crystal & space group & system & theory & remark & result & observed \\
\hline
an extra Ni atom in hydrogenated amorphous silicon carbide (SiC:H) with 42% H & - & mean over cells' lowest sites & r2SCAN+rVV10 on r2SCAN geometries & not checked against measurements; the glass is a bond-switching model & (+2/0) transition level above the valence band 0.04 eV; (0/-1) acceptor level above the valence band 2.11 eV & - \\
HfSiO$_4$ & I4$_1$/amd & N-on-O substitution (N$_\text{O}$), spin state with total moment 2 μB for defect charge +3 and 1 μB for defect charge +2, metastable form of the defect at charge +2 & HISS & one charge is never the lowest (negative U); the same atoms are lower as another defect; the spin is unsure; this method missed its lab check & (+3/+2) triple donor level above the valence band 2.22 eV; (+3/+2) triple donor level below the conduction band 5.98 eV & - \\
3C-GaP & - & Sn-on-P substitution (Sn$_\text{P}$), total magnetic moment 1 μB for q = 0 and 0 μB for q = -1 & r2SCAN & this method missed its lab check & (0/-1) acceptor level above the valence band 0.37 eV; (0/-1) acceptor level below the conduction band 1.47 eV & - \\
cubic BAs & F-43m & Nb on B's site & r2SCAN with HSE06 band edges & less sure for a partly filled d or f shell & (+1/0) donor level above the valence band 0.72 eV; (+1/0) donor level below the conduction band 1.11 eV; (0/-1) acceptor level above the valence band 1.21 eV; (0/-1) acceptor level below the conduction band 0.62 eV & - \\
α-quartz GeO2 & P3121 & Pd on Ge's site & G₀W₀@r2SCAN + r2SCAN relaxation energies & less sure for a partly filled d or f shell; the host's gap may be too narrow; not converged with the cell's size; not checked against measurements & (-1/-2) double acceptor level above the valence band 5.55 eV & - \\
substitutional carbon pair on neighboring S sites in opposite sublayers of substrate-free monolayer WS$_2$ (2H phase) & - & - & r2SCAN+rVV10 + spin-orbit coupling & such values missed their lab check & (0/-1) acceptor level above the valence band 0.73 eV; (0/-1) acceptor level below the conduction band 0.98 eV; (0/-1) transition level referenced to vacuum -4.99 eV; (-1/-2) double acceptor level above the valence band 1.82 eV; (-1/-2) double acceptor level below the conduction band -0.11 eV; (-1/-2) transition level referenced to vacuum -3.91 eV & - \\
tetragonal PbTiO$_3$ & - & Ir-on-Pb substitution (Ir$_\text{Pb}$) & G₀W₀@r2SCAN + r2SCAN relaxation energies & spin-orbit coupling matters here, and is left out; less sure for a partly filled d or f shell; the host's gap is unsure; not converged with the cell's size; not checked against measurements & (0/-1) acceptor level above the valence band 1.49 eV & - \\
ordered Mg$_{0.125}$Zn$_{0.875}$Se & F$\bar{4}$3m & Ga-on-Mg substitution (Ga$_\text{Mg}$), ordered alloy & DD-RSH-CAM & a charge may not be stable; this method missed its lab check & (+1/-1) transition level above the valence band 3.16 eV; (+1/-1) transition level below the conduction band 0.04 eV & - \\
hafnium oxide HfO$_2$ & Pca2$_1$ & La-on-Hf substitution neighboring a La-on-Hf substitution (La$_\text{Hf}$–La$_\text{Hf}$), global-minimum configuration found for each charge state & r2SCAN & the pair may not be bound; its two charges lie on unlike sites or axes; not checked against measurements & (0/-2) transition level above the valence band 0.20 eV; pressure coefficient of ε(0/-2) − E$_V$ 9 meV/GPa; pressure coefficient of the depth of the (0/-2) charge transition level below the conduction band edge 2 meV/GPa & - \\
wurtzite AlN & P63mc & Zn on Al's site next to a vacancy of Al, net spin 2 μB at charge -2 and 1 μB at charge -3, in a metastable form at charge -3 & HSE06 & the pair isn't bound at some charges & (-2/-3) triple acceptor level above the valence band 2.95 eV; (-2/-3) triple acceptor level below the conduction band 2.64 eV & - \\
wurtzite GaN & P6$_3$mc & B-on-Ga substitution neighboring a Li-on-Ga substitution (B$_\text{Ga}$–Li$_\text{Ga}$), spin state with total moment 1 μB for defect charge +1 and 0 μB for defect charge 0, metastable form of the defect at charge +1 & DD-r2SCAN & the same atoms are lower as another defect & (+1/0) donor level above the valence band 0.58 eV; (+1/0) donor level below the conduction band 3.11 eV & - \\
single interstitial Ni atom in a-Nb$_2$O$_5$ & - & averaged over the lowest-energy site in each cell & PBEsol on r2SCAN geometries & not checked against measurements; a learned potential made the glass & (+3/+2) triple donor level above the valence band 1.29 eV & - \\
GaAl3P4 & P-43m & Pt on Ga's site, an ordered alloy & r2SCAN with HSE06 band edges & spin-orbit coupling matters here, and is left out; less sure for a partly filled d or f shell & (+1/0) donor level above the valence band 0.65 eV; (+1/0) donor level below the conduction band 1.66 eV; (0/-1) acceptor level above the valence band 1.38 eV; (0/-1) acceptor level below the conduction band 0.93 eV; (-1/-2) double acceptor level above the valence band 1.91 eV; (-1/-2) double acceptor level below the conduction band 0.40 eV & - \\
ferroelectric LiNbO$_3$ & - & Rh-on-Nb substitution (Rh$_\text{Nb}$) & G₀W₀@r2SCAN + r2SCAN relaxation energies & less sure for a partly filled d or f shell; a lower state may be missing; the host's gap is unsure; not converged with the cell's size; not checked against measurements & (-2/-3) triple acceptor level above the valence band 4.76 eV & - \\
YAG (Y$_3$Al$_5$O$_{12}$) & Ia$\bar{3}$d & Pb-on-Al substitution (Pb$_\text{Al}$), Wyckoff 16a site, 6-fold coordinated by O, mean neighbour distance 1.92 Å & HSE06 & spin-orbit coupling matters here, and is left out; the host's gap may be too narrow; this method missed its lab check & (+1/-1) transition level above the valence band 3.77 eV; (+1/-1) transition level below the conduction band 2.51 eV & - \\
ordered Mg$_{0.5}$Zn$_{0.5}$O & Pmc2$_1$ & B-on-O substitution (B$_\text{O}$), ordered alloy, 2a site coordinated by 2 Mg and 2 Zn at an average distance of 1.98 Å & r2SCAN with HSE06 band edges & the host's gap may be too narrow & (+2/+1) double donor level above the valence band 2.85 eV; (+2/+1) double donor level below the conduction band 1.01 eV & - \\
ordered In$_{0.5}$Al$_{0.5}$P & P$\bar{4}$m2 & Si at an interstitial site (Si$_\text{i}$) & DD-RSH-CAM & a lower state may be missing; a charge may not be stable; this method missed its lab check & (+3/+2) triple donor level above the valence band 0.34 eV; (+3/+2) triple donor level below the conduction band 2.04 eV; (0/-1) acceptor level above the valence band 2.14 eV; (0/-1) acceptor level below the conduction band 0.23 eV; (-1/-2) double acceptor level above the valence band 2.19 eV; (-1/-2) double acceptor level below the conduction band 0.18 eV & - \\
complex of Zr_Mo and a nearby H adatom in unsupported monolayer 2H-MoSe$_2$ & - & - & r2SCAN+rVV10 & the same atoms are lower as another defect; such values missed their lab check & (0/-1) acceptor level above the valence band 0.55 eV; (0/-1) acceptor level below the conduction band 1.02 eV; (0/-1) transition level referenced to vacuum -5.03 eV & - \\
baddeleyite (ZrO$_2$) & - & Ge-on-Zr substitution neighboring a N-on-O substitution (Ge$_\text{Zr}$–N$_\text{O}$), global-minimum configuration found for each charge state & DD-r2SCAN & its two charges lie on unlike sites or axes; not checked against measurements & (+3/+1) transition level above the valence band 2.41 eV; pressure coefficient of ε(+3/+1) − E$_V$ -2 meV/GPa; pressure coefficient of the depth of the (+3/+1) charge transition level below the conduction band edge 3 meV/GPa & - \\
Ge4SeS3 & P-1 & interstitial Cu, an ordered alloy & HSE06 & a lower state may be missing; less sure for a partly filled d or f shell; this method missed its lab check & (+1/-1) transition level above the valence band 1.18 eV; (+1/-1) transition level below the conduction band 0.45 eV & - \\
α-As2Te3 & C2/m & Ti on As's site, on the 4i site with 6 Te neighbours at a mean 2.87 Å & HSE06 & spin-orbit coupling matters here, and is left out; less sure for a partly filled d or f shell; this method missed its lab check & (+1/0) donor level above the valence band 0.31 eV; (+1/0) donor level below the conduction band 0.42 eV & - \\
zinc blende ZnSe & - & As-on-Se substitution (As$_\text{Se}$), total magnetic moment 1 μB for q = 0 and 0 μB for q = -1 & r2SCAN & this method missed its lab check & (0/-1) acceptor level above the valence band 0.30 eV; (0/-1) acceptor level below the conduction band 1.57 eV & ZnSe (F-43m): defect level above the valence band = 110 meV (for As, acceptor), defect level above the valence band = 110 meV (for As, acceptor, approximate value) \\
4H-SiC & P63mc & B on Si's site next to C on Si's site, in its lowest form at each charge & r2SCAN & not checked against measurements & (+1/0) donor level above the valence band 0.00 eV; pressure coefficient of ε(+1/0) − E$_V$ -2 meV/GPa; pressure coefficient of the depth of the (+1/0) charge transition level below the conduction band edge 5 meV/GPa & - \\
rhombohedral Sb$_2$Te$_3$ & R$\bar{3}$m & Pb-on-Sb substitution (Pb$_\text{Sb}$) & r2SCAN+rVV10 with HSE06 band edges + a hydrogenic model with r2SCAN's band mass & an unsure finite-size correction; spin-orbit coupling matters here, and is left out; this method missed its lab check & (0/-1) acceptor level above the valence band 0.00 eV; (0/-1) acceptor level below the conduction band 0.43 eV & - \\
luzonite Ga$_{0.75}$Al$_{0.25}$As & P$\bar{4}$3m & Fe at an interstitial site (Fe$_\text{i}$), ordered alloy & r2SCAN with HSE06 band edges & a lower state may be missing; less sure for a partly filled d or f shell & (+1/0) donor level above the valence band 1.09 eV; (+1/0) donor level below the conduction band 0.58 eV & - \\
single interstitial Mo atom in a-La$_2$Si$_2$O$_7$ & - & averaged over the lowest-energy site in each cell & PBEsol on r2SCAN geometries & not checked against measurements; a learned potential made the glass & (+5/+4) transition level above the valence band 1.90 eV; (+4/+3) transition level above the valence band 2.60 eV; (+3/+2) triple donor level above the valence band 3.04 eV; (+2/+1) double donor level above the valence band 3.18 eV; (+1/0) donor level above the valence band 3.42 eV & - \\
CdI2-type HfS$_2$ & - & Pd-on-Hf substitution (Pd$_\text{Hf}$) & G₀W₀@r2SCAN + r2SCAN+rVV10 relaxation energies & less sure for a partly filled d or f shell; a lower state may be missing; not converged with the cell's size; not checked against measurements & (0/-1) acceptor level above the valence band 1.30 eV & - \\
magnesium oxide MgO & Fm$\bar{3}$m & Li-on-Mg substitution neighboring a Li-on-Mg substitution (Li$_\text{Mg}$–Li$_\text{Mg}$), global-minimum configuration found for each charge state & HSE06 & the pair may not be bound; not checked against measurements & (-1/-2) double acceptor level above the valence band 1.02 eV; pressure coefficient of ε(-1/-2) − E$_V$ 10 meV/GPa; pressure coefficient of the depth of the (-1/-2) charge transition level below the conduction band edge 55 meV/GPa & - \\
diamond cubic Si & - & Au on a lattice site neighboring Li at an interstitial site (Au$_\text{Si}$–Li$_\text{i}$), total magnetic moment 3 μB for q = +1 and 2 μB for q = 0 & HISS & the spin is unsure; this method missed its lab check & (+1/0) donor level above the valence band 0.39 eV; (+1/0) donor level below the conduction band 1.03 eV & - \\
interstitial Bi solute atom in hydrogen-containing amorphous silicon nitride (SiN:H, 20% H) & - & averaged over the lowest-energy site in each cell & r2SCAN & not checked against measurements; the glass is a bond-switching model; the guest binds to a flaw of the glass in some cells & (+3/+2) triple donor level above the valence band 0.41 eV; (+2/+1) double donor level above the valence band 0.95 eV; (+1/0) donor level above the valence band 1.53 eV; (0/-1) acceptor level above the valence band 2.21 eV & - \\
A-La$_2$O$_3$ & - & native O interstitial (O$_\text{i}$), total magnetic moment 1 μB for q = +1 and 0 μB for q = 0 & r2SCAN & one charge is never the lowest (negative U); one charge would lose its carrier to a band; the host itself traps this carrier about as well; this method missed its lab check & (+1/0) donor level above the valence band -0.03 eV; (+1/0) donor level below the conduction band 4.25 eV & - \\
wurtzite ZnO & - & Ag-on-Zn substitution neighboring a Ga-on-Zn substitution (Ag$_\text{Zn}$–Ga$_\text{Zn}$), global-minimum configuration found for each charge state & DD-r2SCAN & not checked against measurements & (+1/0) donor level above the valence band 1.16 eV; pressure coefficient of ε(+1/0) − E$_V$ 0 meV/GPa; pressure coefficient of the depth of the (+1/0) charge transition level below the conduction band edge 15 meV/GPa & - \\